Relaxed structures from a DFT study of CH3N(CH)CH2 adsorbed on Pt(111)

They can include metastable forms and reference structures, such as a clean host or a free molecule. Learned potentials proposed many of the starting structures, and made any amorphous part.

A slab (C3H6NPt76), relaxed in rev-vdW-DF2 with the first 38 atoms held:
86
Lattice="12.1874 0 0 -6.0937 10.5546 0 0 0 25" pbc="T T F"
Pt 0 0 6
Pt 4.811 0.555 6
Pt 9.622 1.111 6
Pt 2.245 1.667 6
Pt 7.056 2.222 6
Pt -0.321 2.777 6
Pt 4.49 3.333 6
Pt 9.301 3.889 6
Pt 1.924 4.444 6
Pt 6.735 5 6
Pt -0.641 5.555 6
Pt 4.169 6.111 6
Pt -3.207 6.666 6
Pt 1.604 7.222 6
Pt 6.414 7.777 6
Pt -0.962 8.333 6
Pt 3.849 8.888 6
Pt -3.528 9.444 6
Pt 1.283 9.999 6
Pt 3.207 0.37 8.283
Pt 8.018 0.926 8.283
Pt 0.641 1.481 8.283
Pt 5.452 2.037 8.283
Pt 10.263 2.592 8.283
Pt 2.886 3.148 8.283
Pt 7.697 3.703 8.283
Pt 0.321 4.259 8.283
Pt 5.132 4.814 8.283
Pt -2.245 5.37 8.283
Pt 2.566 5.925 8.283
Pt 7.377 6.481 8.283
Pt 0 7.036 8.283
Pt 4.811 7.592 8.283
Pt -2.566 8.147 8.283
Pt 2.245 8.703 8.283
Pt -5.132 9.258 8.283
Pt -0.321 9.814 8.283
Pt 4.49 10.369 8.283
Pt 1.596 0.181 10.535
Pt 6.42 0.728 10.53
Pt 11.224 1.296 10.542
Pt 3.848 1.847 10.537
Pt 8.66 2.402 10.534
Pt 1.283 2.969 10.536
Pt 6.094 3.513 10.539
Pt -1.275 4.078 10.536
Pt 3.53 4.629 10.538
Pt 8.34 5.184 10.538
Pt 5.772 6.296 10.534
Pt -1.599 6.852 10.542
Pt -4.174 7.964 10.534
Pt -1.919 9.623 10.535
Pt 0.984 5.765 10.582
Pt 3.208 7.414 10.586
Pt 0.661 8.497 10.586
Pt 5.427 9.067 10.577
Pt 2.897 10.168 10.577
Pt 0.01 0.012 12.833
Pt 4.806 0.569 12.832
Pt 9.622 1.14 12.831
Pt 2.248 1.668 12.831
Pt 7.057 2.239 12.832
Pt -0.319 2.785 12.835
Pt 4.493 3.331 12.835
Pt 9.3 3.901 12.83
Pt 1.929 4.425 12.833
Pt 6.745 5.002 12.832
Pt -0.652 5.553 12.827
Pt 4.2 6.089 12.818
Pt -3.201 6.674 12.832
Pt 6.435 7.776 12.829
Pt -0.984 8.353 12.837
Pt -3.532 9.456 12.831
Pt 1.26 10.052 12.828
Pt 1.607 7.239 12.995
Pt 3.856 8.902 12.993
C 1.79 7.325 14.914
C 3.74 8.835 15.033
H 4.701 8.466 15.426
H 3.574 9.86 15.406
H 1.078 6.756 15.526
N 2.679 7.987 15.608
C 2.691 7.94 17.073
H 1.869 7.31 17.432
H 3.651 7.527 17.416
H 2.578 8.958 17.471

A slab (C3H6NPt76), relaxed in rev-vdW-DF2 with the first 38 atoms held:
86
Lattice="12.1874 0 0 -6.0937 10.5546 0 0 0 25" pbc="T T F"
Pt 0 0 6
Pt 4.811 0.555 6
Pt 9.622 1.111 6
Pt 2.245 1.667 6
Pt 7.056 2.222 6
Pt -0.321 2.777 6
Pt 4.49 3.333 6
Pt 9.301 3.889 6
Pt 1.924 4.444 6
Pt 6.735 5 6
Pt -0.641 5.555 6
Pt 4.169 6.111 6
Pt -3.207 6.666 6
Pt 1.604 7.222 6
Pt 6.414 7.777 6
Pt -0.962 8.333 6
Pt 3.849 8.888 6
Pt -3.528 9.444 6
Pt 1.283 9.999 6
Pt 3.207 0.37 8.283
Pt 8.018 0.926 8.283
Pt 0.641 1.481 8.283
Pt 5.452 2.037 8.283
Pt 10.263 2.592 8.283
Pt 2.886 3.148 8.283
Pt 7.697 3.703 8.283
Pt 0.321 4.259 8.283
Pt 5.132 4.814 8.283
Pt -2.245 5.37 8.283
Pt 2.566 5.925 8.283
Pt 7.377 6.481 8.283
Pt 0 7.036 8.283
Pt 4.811 7.592 8.283
Pt -2.566 8.147 8.283
Pt 2.245 8.703 8.283
Pt -5.132 9.258 8.283
Pt -0.321 9.814 8.283
Pt 4.49 10.369 8.283
Pt 1.617 0.173 10.534
Pt 11.237 1.283 10.527
Pt 1.289 2.958 10.537
Pt -1.283 4.073 10.519
Pt 0.97 5.736 10.527
Pt -1.603 6.868 10.542
Pt 3.227 7.378 10.531
Pt -4.154 7.963 10.542
Pt 0.652 8.511 10.535
Pt 5.469 9.043 10.539
Pt 2.904 10.162 10.539
Pt 6.424 0.732 10.563
Pt 3.865 1.838 10.559
Pt 8.651 2.385 10.568
Pt 6.091 3.505 10.566
Pt 3.543 4.597 10.568
Pt 8.323 5.177 10.579
Pt 5.802 6.251 10.595
Pt -1.895 9.669 10.597
Pt 9.717 1.054 12.841
Pt 2.194 1.645 12.815
Pt 7.242 2.191 12.834
Pt -0.309 2.772 12.832
Pt 9.384 3.904 12.819
Pt 1.873 4.474 12.84
Pt -0.634 5.571 12.823
Pt 4.16 6.11 12.838
Pt -3.185 6.673 12.835
Pt 1.61 7.222 12.832
Pt 6.439 7.749 12.842
Pt -0.937 8.371 12.843
Pt 3.885 8.853 12.836
Pt -3.507 9.44 12.841
Pt 1.337 9.957 12.83
Pt -6.068 10.526 12.83
Pt 4.36 3.361 12.894
Pt 4.865 0.619 13.026
Pt 6.726 4.914 13.009
C 5.035 2.176 14.375
N 6.411 2.562 14.744
C 6.602 4.039 14.887
H 4.403 2 15.264
H 7.55 4.205 15.414
H 5.747 4.482 15.419
H 6.839 0.71 15.653
C 6.976 1.777 15.867
H 8.048 1.998 15.95
H 6.457 2.052 16.801

A slab (C3H6NPt76), relaxed in rev-vdW-DF2 with the first 38 atoms held:
86
Lattice="12.1874 0 0 -6.0937 10.5546 0 0 0 25" pbc="T T F"
Pt 0 0 6
Pt 4.811 0.555 6
Pt 9.622 1.111 6
Pt 2.245 1.667 6
Pt 7.056 2.222 6
Pt -0.321 2.777 6
Pt 4.49 3.333 6
Pt 9.301 3.889 6
Pt 1.924 4.444 6
Pt 6.735 5 6
Pt -0.641 5.555 6
Pt 4.169 6.111 6
Pt -3.207 6.666 6
Pt 1.604 7.222 6
Pt 6.414 7.777 6
Pt -0.962 8.333 6
Pt 3.849 8.888 6
Pt -3.528 9.444 6
Pt 1.283 9.999 6
Pt 3.207 0.37 8.283
Pt 8.018 0.926 8.283
Pt 0.641 1.481 8.283
Pt 5.452 2.037 8.283
Pt 10.263 2.592 8.283
Pt 2.886 3.148 8.283
Pt 7.697 3.703 8.283
Pt 0.321 4.259 8.283
Pt 5.132 4.814 8.283
Pt -2.245 5.37 8.283
Pt 2.566 5.925 8.283
Pt 7.377 6.481 8.283
Pt 0 7.036 8.283
Pt 4.811 7.592 8.283
Pt -2.566 8.147 8.283
Pt 2.245 8.703 8.283
Pt -5.132 9.258 8.283
Pt -0.321 9.814 8.283
Pt 4.49 10.369 8.283
Pt 11.246 1.282 10.539
Pt 8.667 2.398 10.532
Pt 1.295 2.948 10.532
Pt 6.093 3.517 10.54
Pt -1.272 4.07 10.537
Pt 3.525 4.631 10.531
Pt 8.341 5.176 10.518
Pt 0.959 5.742 10.541
Pt 5.774 6.302 10.539
Pt 3.19 7.412 10.541
Pt 5.454 9.071 10.541
Pt 2.879 10.181 10.531
Pt 1.635 0.152 10.585
Pt 6.4 0.738 10.567
Pt 3.86 1.837 10.566
Pt -1.595 6.865 10.554
Pt -4.159 7.975 10.556
Pt 0.606 8.52 10.58
Pt -1.92 9.63 10.596
Pt 9.647 1.117 12.828
Pt 2.238 1.7 12.83
Pt 7.092 2.248 12.823
Pt -0.31 2.779 12.833
Pt 4.486 3.384 12.825
Pt 9.321 3.882 12.826
Pt 1.923 4.468 12.831
Pt 6.734 5.009 12.831
Pt -0.636 5.553 12.837
Pt 4.164 6.132 12.827
Pt -3.226 6.61 12.78
Pt 1.586 7.242 12.841
Pt 6.413 7.785 12.835
Pt 3.863 8.899 12.829
Pt 1.322 10.011 12.829
Pt -6.062 10.553 12.843
Pt 4.852 0.645 12.948
Pt -0.971 8.348 12.996
Pt -3.498 9.446 13.008
C -2.259 8.868 14.595
C 4.791 0.538 14.993
H -2.625 7.982 15.131
H 5.807 0.684 15.398
H 4.137 1.344 15.366
N -1.817 9.81 15.451
C -1.793 9.593 16.891
H -2.229 8.616 17.128
H -0.755 9.627 17.259
H -2.371 10.382 17.398

A slab (C3H6NPt76), relaxed in rev-vdW-DF2 with the first 38 atoms held:
86
Lattice="12.1874 0 0 -6.0937 10.5546 0 0 0 25" pbc="T T F"
Pt 0 0 6
Pt 4.811 0.555 6
Pt 9.622 1.111 6
Pt 2.245 1.667 6
Pt 7.056 2.222 6
Pt -0.321 2.777 6
Pt 4.49 3.333 6
Pt 9.301 3.889 6
Pt 1.924 4.444 6
Pt 6.735 5 6
Pt -0.641 5.555 6
Pt 4.169 6.111 6
Pt -3.207 6.666 6
Pt 1.604 7.222 6
Pt 6.414 7.777 6
Pt -0.962 8.333 6
Pt 3.849 8.888 6
Pt -3.528 9.444 6
Pt 1.283 9.999 6
Pt 3.207 0.37 8.283
Pt 8.018 0.926 8.283
Pt 0.641 1.481 8.283
Pt 5.452 2.037 8.283
Pt 10.263 2.592 8.283
Pt 2.886 3.148 8.283
Pt 7.697 3.703 8.283
Pt 0.321 4.259 8.283
Pt 5.132 4.814 8.283
Pt -2.245 5.37 8.283
Pt 2.566 5.925 8.283
Pt 7.377 6.481 8.283
Pt 0 7.036 8.283
Pt 4.811 7.592 8.283
Pt -2.566 8.147 8.283
Pt 2.245 8.703 8.283
Pt -5.132 9.258 8.283
Pt -0.321 9.814 8.283
Pt 4.49 10.369 8.283
Pt 1.61 0.179 10.539
Pt 11.237 1.296 10.517
Pt 1.291 2.967 10.53
Pt -1.282 4.078 10.537
Pt 3.538 4.618 10.531
Pt 8.341 5.177 10.542
Pt 0.967 5.757 10.54
Pt 5.78 6.274 10.541
Pt -1.595 6.863 10.533
Pt 3.211 7.403 10.54
Pt -4.166 7.954 10.533
Pt 5.449 9.066 10.538
Pt 6.416 0.738 10.597
Pt 3.865 1.836 10.567
Pt 8.648 2.402 10.555
Pt 6.114 3.481 10.58
Pt 0.658 8.555 10.583
Pt -1.912 9.641 10.566
Pt 2.873 10.181 10.557
Pt 9.699 1.121 12.78
Pt 2.223 1.688 12.822
Pt -0.307 2.797 12.827
Pt 4.477 3.363 12.829
Pt 9.315 3.894 12.837
Pt 1.924 4.463 12.828
Pt 6.742 4.978 12.842
Pt -0.631 5.563 12.83
Pt 4.173 6.119 12.83
Pt -3.208 6.657 12.832
Pt 1.61 7.252 12.84
Pt 6.418 7.766 12.828
Pt -0.967 8.312 12.83
Pt 3.865 8.884 12.837
Pt -3.55 9.421 12.824
Pt -6.08 10.551 12.83
Pt 4.733 0.549 12.952
Pt 7.063 2.21 12.994
Pt 1.285 10.022 13.007
C 7.266 0.842 14.59
C 4.86 0.565 14.996
H 8.218 0.961 15.123
N 6.233 0.74 15.45
H 4.243 1.391 15.389
H -1.624 10.164 15.384
C 6.419 0.821 16.892
H 7.484 0.935 17.124
H 5.865 1.685 17.293
H -0.057 10.461 17.371

A slab (C3H6NPt76), relaxed in rev-vdW-DF2 with the first 38 atoms held:
86
Lattice="12.1874 0 0 -6.0937 10.5546 0 0 0 25" pbc="T T F"
Pt 0 0 6
Pt 4.811 0.555 6
Pt 9.622 1.111 6
Pt 2.245 1.667 6
Pt 7.056 2.222 6
Pt -0.321 2.777 6
Pt 4.49 3.333 6
Pt 9.301 3.889 6
Pt 1.924 4.444 6
Pt 6.735 5 6
Pt -0.641 5.555 6
Pt 4.169 6.111 6
Pt -3.207 6.666 6
Pt 1.604 7.222 6
Pt 6.414 7.777 6
Pt -0.962 8.333 6
Pt 3.849 8.888 6
Pt -3.528 9.444 6
Pt 1.283 9.999 6
Pt 3.207 0.37 8.283
Pt 8.018 0.926 8.283
Pt 0.641 1.481 8.283
Pt 5.452 2.037 8.283
Pt 10.263 2.592 8.283
Pt 2.886 3.148 8.283
Pt 7.697 3.703 8.283
Pt 0.321 4.259 8.283
Pt 5.132 4.814 8.283
Pt -2.245 5.37 8.283
Pt 2.566 5.925 8.283
Pt 7.377 6.481 8.283
Pt 0 7.036 8.283
Pt 4.811 7.592 8.283
Pt -2.566 8.147 8.283
Pt 2.245 8.703 8.283
Pt -5.132 9.258 8.283
Pt -0.321 9.814 8.283
Pt 4.49 10.369 8.283
Pt 1.603 0.184 10.54
Pt 6.425 0.737 10.537
Pt 11.222 1.298 10.531
Pt 3.85 1.843 10.518
Pt 8.657 2.409 10.541
Pt 1.284 2.968 10.539
Pt -1.3 4.079 10.541
Pt 0.964 5.738 10.541
Pt -1.611 6.848 10.531
Pt 0.662 8.504 10.539
Pt -1.916 9.62 10.532
Pt 2.899 10.169 10.532
Pt 6.103 3.532 10.554
Pt 3.539 4.642 10.555
Pt 8.303 5.186 10.58
Pt 5.778 6.297 10.596
Pt 3.238 7.374 10.585
Pt -4.183 7.959 10.567
Pt 5.464 9.059 10.566
Pt -0.004 0.051 12.825
Pt 4.831 0.549 12.826
Pt 9.62 1.134 12.831
Pt 2.244 1.676 12.831
Pt 7.062 2.22 12.837
Pt -0.325 2.799 12.827
Pt 4.471 3.277 12.78
Pt 9.284 3.909 12.841
Pt 1.924 4.451 12.835
Pt -0.627 5.565 12.829
Pt -3.168 6.678 12.828
Pt 1.636 7.22 12.843
Pt -0.936 8.339 12.828
Pt 3.842 8.921 12.83
Pt -3.491 9.469 12.823
Pt 1.294 10 12.833
Pt 6.456 7.866 12.948
Pt 6.727 5.015 12.997
Pt 4.2 6.112 13.006
C 5.441 5.533 14.595
C 6.399 7.757 14.993
H 5.072 4.649 15.13
H 7.418 7.896 15.394
H 5.752 8.568 15.37
N 5.878 6.477 15.451
C 5.881 6.27 16.892
H 5.448 5.291 17.128
H 6.913 6.313 17.275
H 5.29 7.058 17.386
